Compound & Space group & Case & Method & Remark & Result \\
\hline
rhombohedral AlLaO$_{3}$ & No. 167 & Zn atom occupying an Al lattice site ($\mathrm{Zn_{Al}}$), ground-state configuration in each charge state & DD-r²SCAN & rough, as the host's stress is far from linear; not checked against measurements & relaxation volume (charge 0) 8.8 Å³ \\
GaN & - & Cd-Li pair ($\mathrm{Cd_{Ga}}$–$\mathrm{Li_{i}}$), ground-state configuration in each charge state & r²SCAN & not checked against measurements & relaxation volume (charge 0) 12.8 Å³; slope of the formation energy with tensile biaxial strain in the (001) plane (charge 0) -229 meV/%; slope of the formation energy with tensile strain under uniaxial stress along [100] (charge 0, minimum over orientations) -80 meV/%; slope of the formation energy with tensile strain under uniaxial stress along [100] (charge 0, maximum over orientations) -71 meV/% \\
A-type La$_{2}$O$_{3}$ & - & Y-Zr pair ($\mathrm{Y_{La}}$–$\mathrm{Zr_{La}}$), ground-state configuration in each charge state & DD-r²SCAN & not checked against measurements & relaxation volume (charge +1, Fermi level at the valence band top) -10.2 Å³; relaxation volume (charge +1, Fermi level at the conduction band bottom) -9.7 Å³; slope of the formation energy with tensile biaxial strain in the (001) plane (charge +1, Fermi level at the valence band top) 233 meV/%; slope of the formation energy with tensile strain under uniaxial stress along [100] (charge +1, Fermi level at the valence band top, minimum over orientations) 41 meV/%; slope of the formation energy with tensile strain under uniaxial stress along [100] (charge +1, Fermi level at the valence band top, maximum over orientations) 47 meV/% \\
rutile O$_{2}$Sn & No. 136 & Al-In pair ($\mathrm{Al_{Sn}}$–$\mathrm{In_{Sn}}$), ground-state configuration in each charge state & DD-r²SCAN & the pair may not be bound; not checked against measurements & relaxation volume (charge -2, Fermi level at the valence band top) -2.1 Å³; relaxation volume (charge -2, Fermi level at the conduction band bottom) -19.3 Å³; slope of the formation energy with tensile biaxial strain in the (001) plane (charge -2, Fermi level at the valence band top) 3 meV/%; slope of the formation energy with tensile strain under uniaxial stress along [100] (charge -2, Fermi level at the valence band top) 1 meV/% \\
alpha-Al$_{2}$O$_{3}$ & - & C-Y pair ($\mathrm{C_{O}}$–$\mathrm{Y_{Al}}$), ground-state configuration in each charge state & HSE & not checked against measurements & relaxation volume (charge -1, Fermi level at the valence band top) 20.1 Å³; relaxation volume (charge -1, Fermi level at the conduction band bottom) 11.9 Å³ \\
diamond cubic Si & Fd-3m & Au on Si's site next to Sn on Si's site, in its lowest form at each charge & DD-r²SCAN & the spin is unsure & relaxation volume (charge -1, Fermi level at the valence band top) 13.4 Å³; relaxation volume (charge -1, Fermi level at the conduction band bottom) 16.1 Å³; slope of the formation energy with tensile biaxial strain in the (001) plane (charge -1, Fermi level at the valence band top, minimum over orientations) -141 meV/%; slope of the formation energy with tensile biaxial strain in the (001) plane (charge -1, Fermi level at the valence band top, maximum over orientations) -87 meV/%; slope of the formation energy with tensile strain under uniaxial stress along [110] (charge -1, Fermi level at the valence band top, minimum over orientations) -111 meV/%; slope of the formation energy with tensile strain under uniaxial stress along [110] (charge -1, Fermi level at the valence band top, maximum over orientations) 25 meV/% \\
4H-CSi & No. 186 & Be-P pair ($\mathrm{Be_{Si}}$–$\mathrm{P_{C}}$), ground-state configuration in each charge state & r²SCAN & not checked against measurements & relaxation volume (charge -1, Fermi level at the valence band top) 9.4 Å³; relaxation volume (charge -1, Fermi level at the conduction band bottom) 9.0 Å³; slope of the formation energy with tensile biaxial strain in the (001) plane (charge -1, Fermi level at the valence band top) -205 meV/%; slope of the formation energy with tensile strain under uniaxial stress along [100] (charge -1, Fermi level at the valence band top, minimum over orientations) -88 meV/%; slope of the formation energy with tensile strain under uniaxial stress along [100] (charge -1, Fermi level at the valence band top, maximum over orientations) -79 meV/% \\
monoclinic Ga$_{2}$O$_{3}$ & - & Cl-Fe pair ($\mathrm{Cl_{O}}$–$\mathrm{Fe_{Ga}}$), ground-state configuration in each charge state & r²SCAN & not checked against measurements & relaxation volume (charge 0) 13.5 Å³ \\
diamond-cubic Ge & Fd-3m & Pd on Ge's site, in its lowest form at each charge & DD-r²SCAN & the spin is unsure & relaxation volume (charge 0) -1.4 Å³; slope of the formation energy with tensile biaxial strain in the (001) plane (charge 0, minimum over orientations) -61 meV/%; slope of the formation energy with tensile biaxial strain in the (001) plane (charge 0, maximum over orientations) 147 meV/%; slope of the formation energy with tensile strain under uniaxial stress along [110] (charge 0, minimum over orientations) -30 meV/%; slope of the formation energy with tensile strain under uniaxial stress along [110] (charge 0, maximum over orientations) 72 meV/% \\
SeZn & - & As atom occupying a Se lattice site ($\mathrm{As_{Se}}$), ground-state configuration in each charge state & HSE & the spin is unsure; not checked against measurements & relaxation volume (charge +1, Fermi level at the valence band top) 19.9 Å³; relaxation volume (charge +1, Fermi level at the conduction band bottom) 31.5 Å³; slope of the formation energy with tensile biaxial strain in the (001) plane (charge +1, Fermi level at the valence band top, minimum over orientations) -105 meV/%; slope of the formation energy with tensile biaxial strain in the (001) plane (charge +1, Fermi level at the valence band top, maximum over orientations) 12 meV/%; slope of the formation energy with tensile strain under uniaxial stress along [110] (charge +1, Fermi level at the valence band top, minimum over orientations) -54 meV/%; slope of the formation energy with tensile strain under uniaxial stress along [110] (charge +1, Fermi level at the valence band top, maximum over orientations) 35 meV/% \\
TeZn & - & Sn atom occupying a Zn lattice site ($\mathrm{Sn_{Zn}}$), ground-state configuration in each charge state & HSE & not checked against measurements & relaxation volume (charge 0) 28.7 Å³; slope of the formation energy with tensile biaxial strain in the (001) plane (charge 0) -79 meV/%; slope of the formation energy with tensile strain under uniaxial stress along [110] (charge 0) -39 meV/% \\
alpha-quartz SiO2 & P3221 & Ga on Si's site next to interstitial K, in its lowest form at each charge & r²SCAN & depends on the cell's size; not checked against measurements & relaxation volume (charge +1, Fermi level at the valence band top) 41.5 Å³; relaxation volume (charge +1, Fermi level at the conduction band bottom) 56.5 Å³ \\
tetragonal GeO$_{2}$ & - & Al-Sb pair ($\mathrm{Al_{Ge}}$–$\mathrm{Sb_{Ge}}$), ground-state configuration in each charge state & HSE & not checked against measurements & relaxation volume (charge 0) 5.6 Å³; slope of the formation energy with tensile biaxial strain in the (001) plane (charge 0) -90 meV/%; slope of the formation energy with tensile strain under uniaxial stress along [100] (charge 0) -25 meV/% \\
W & Im-3m & Ar migration by the interstitial mechanism, at the highest saddle for diffusion in three dimensions, Ar next to 5 W & r²SCAN & rough, from a coarse k-mesh & relaxation volume 20.8 Å³ \\
wurtzite BeO & P63mc & Ca on Be's site next to a vacancy of Be, in the lowest form on its migration path & GGA-PBEsol & a rival form or path lies close; not checked against measurements & relaxation volume (charge -2, Fermi level at the valence band top) 19.1 Å³; relaxation volume (charge -2, Fermi level at the conduction band bottom) 3.7 Å³ \\
AlAs & - & Si-Te pair ($\mathrm{Si_{Al}}$–$\mathrm{Te_{As}}$), ground-state configuration in each charge state & HSE & the pair may not be bound; not checked against measurements & relaxation volume (charge +2, Fermi level at the valence band top) 8.4 Å³; relaxation volume (charge +2, Fermi level at the conduction band bottom) 1.5 Å³; slope of the formation energy with tensile biaxial strain in the (001) plane (charge +2, Fermi level at the valence band top) -42 meV/%; slope of the formation energy with tensile strain under uniaxial stress along [110] (charge +2, Fermi level at the valence band top, minimum over orientations) -23 meV/%; slope of the formation energy with tensile strain under uniaxial stress along [110] (charge +2, Fermi level at the valence band top, maximum over orientations) -17 meV/% \\
monoclinic HfO$_{2}$ & No. 14 & Mg-S pair ($\mathrm{Mg_{Hf}}$–$\mathrm{S_{O}}$), ground-state configuration in each charge state & r²SCAN & not checked against measurements & relaxation volume (charge 0) 9.6 Å³; slope of the formation energy with tensile biaxial strain in the (001) plane (charge 0) -159 meV/%; slope of the formation energy with tensile strain under uniaxial stress along [100] (charge 0) -158 meV/% \\
β-N$_{4}$Si$_{3}$ & - & Fe interstitial ($\mathrm{Fe_{i}}$), ground-state configuration in each charge state & r²SCAN & not checked against measurements & relaxation volume (charge +1, Fermi level at the valence band top) 1.8 Å³; relaxation volume (charge +1, Fermi level at the conduction band bottom) 4.1 Å³ \\
Co & P63/mmc & interstitial He, ferromagnetic, most stable site, He next to 3 Co & RPBE & rough, from a coarse k-mesh & relaxation volume 8.0 Å³ \\
zircon (O$_{4}$SiZr) & - & La-Y pair ($\mathrm{La_{Zr}}$–$\mathrm{Y_{Zr}}$), ground-state configuration in each charge state & HSE & not checked against measurements & relaxation volume (charge 0) 26.5 Å³ \\
MgO & - & Li-vacancy pair ($\mathrm{Li_{Mg}}$–$\mathrm{V_{Mg}}$), ground-state configuration along the migration path & GGA-PBEsol & the pair may not be bound; a rival form or path lies close; not checked against measurements & relaxation volume (charge -3, Fermi level at the valence band top) 6.3 Å³; relaxation volume (charge -3, Fermi level at the conduction band bottom) -23.0 Å³ \\
anatase TiO2 & I41/amd & interstitial K, in the lowest form on its migration path & r²SCAN & not checked against measurements & relaxation volume (charge +1, Fermi level at the valence band top) 17.4 Å³; relaxation volume (charge +1, Fermi level at the conduction band bottom) 16.9 Å³ \\
AsGa & - & Te-vacancy pair ($\mathrm{Te_{As}}$–$\mathrm{V_{Ga}}$), ground-state configuration in each charge state & HSE & the spin is unsure & relaxation volume (charge 0) -1.6 Å³; slope of the formation energy with tensile biaxial strain in the (001) plane (charge 0, minimum over orientations) -14 meV/%; slope of the formation energy with tensile biaxial strain in the (001) plane (charge 0, maximum over orientations) 19 meV/%; slope of the formation energy with tensile strain under uniaxial stress along [110] (charge 0, minimum over orientations) -26 meV/%; slope of the formation energy with tensile strain under uniaxial stress along [110] (charge 0, maximum over orientations) 18 meV/% \\
m-O$_{2}$Zr & - & Pt interstitial ($\mathrm{Pt_{i}}$), ground-state configuration along the migration path & HSE & a rival form or path lies close; not checked against measurements & relaxation volume (charge +2, Fermi level at the valence band top) 12.4 Å³; relaxation volume (charge +2, Fermi level at the conduction band bottom) 11.3 Å³ \\
cubic O$_{3}$Y$_{2}$ & No. 206 & Mg-vacancy pair ($\mathrm{Mg_{Y}}$–$\mathrm{V_{Y}}$), ground-state configuration along the migration path & GGA-PBEsol & the pair may not be bound; a rival form or path lies close; not checked against measurements & relaxation volume (charge -4, Fermi level at the valence band top) 10.1 Å³; relaxation volume (charge -4, Fermi level at the conduction band bottom) -6.2 Å³ \\
cubic BAs & F-43m & Si on As's site next to a vacancy of B, in its lowest form at each charge & r²SCAN & not checked against measurements & relaxation volume (charge -1, Fermi level at the valence band top) -3.3 Å³; relaxation volume (charge -1, Fermi level at the conduction band bottom) -2.2 Å³; slope of the formation energy with tensile biaxial strain in the (001) plane (charge -1, Fermi level at the valence band top, minimum over orientations) 8 meV/%; slope of the formation energy with tensile biaxial strain in the (001) plane (charge -1, Fermi level at the valence band top, maximum over orientations) 118 meV/%; slope of the formation energy with tensile strain under uniaxial stress along [110] (charge -1, Fermi level at the valence band top, minimum over orientations) -40 meV/%; slope of the formation energy with tensile strain under uniaxial stress along [110] (charge -1, Fermi level at the valence band top, maximum over orientations) 80 meV/% \\
AlN & - & B-Zr pair ($\mathrm{B_{Al}}$–$\mathrm{Zr_{Al}}$), ground-state configuration in each charge state & DD-r²SCAN & not checked against measurements & relaxation volume (charge 0) -0.7 Å³; slope of the formation energy with tensile biaxial strain in the (001) plane (charge 0) -75 meV/%; slope of the formation energy with tensile strain under uniaxial stress along [100] (charge 0, minimum over orientations) -62 meV/%; slope of the formation energy with tensile strain under uniaxial stress along [100] (charge 0, maximum over orientations) -9 meV/% \\
cubic O$_{3}$Sc$_{2}$ & No. 206 & Zn interstitial ($\mathrm{Zn_{i}}$), ground-state configuration along the migration path & HSE & not checked against measurements & relaxation volume (charge +2, Fermi level at the valence band top) 7.0 Å³; relaxation volume (charge +2, Fermi level at the conduction band bottom) 9.6 Å³ \\
zinc-blende GaP & F-43m & interstitial Br, in the lowest form on its migration path & HSE & not checked against measurements & relaxation volume (charge +1, Fermi level at the valence band top) 28.0 Å³; relaxation volume (charge +1, Fermi level at the conduction band bottom) 24.8 Å³ \\
cubic diamond (C) & - & B-C pair ($\mathrm{B_{C}}$–$\mathrm{C_{i}}$), ground-state configuration in each charge state & HSE & - & relaxation volume (charge +1, Fermi level at the valence band top) 10.8 Å³; relaxation volume (charge +1, Fermi level at the conduction band bottom) 11.7 Å³; slope of the formation energy with tensile biaxial strain in the (001) plane (charge +1, Fermi level at the valence band top, minimum over orientations) -676 meV/%; slope of the formation energy with tensile biaxial strain in the (001) plane (charge +1, Fermi level at the valence band top, maximum over orientations) -326 meV/%; slope of the formation energy with tensile strain under uniaxial stress along [110] (charge +1, Fermi level at the valence band top, minimum over orientations) -334 meV/%; slope of the formation energy with tensile strain under uniaxial stress along [110] (charge +1, Fermi level at the valence band top, maximum over orientations) -109 meV/% \\
HfSiO4 & I41/amd & Ti on Hf's site next to a vacancy of O, in its lowest form at each charge & HSE & not checked against measurements & relaxation volume (charge +1, Fermi level at the valence band top) 0.0 Å³; relaxation volume (charge +1, Fermi level at the conduction band bottom) 3.9 Å³ \\
fluorite CaF$_{2}$ & - & N interstitial ($\mathrm{N_{i}}$), ground-state configuration along the migration path & GGA-PBEsol & not checked against measurements & relaxation volume (charge +1, Fermi level at the valence band top) 11.9 Å³; relaxation volume (charge +1, Fermi level at the conduction band bottom) 22.8 Å³ \\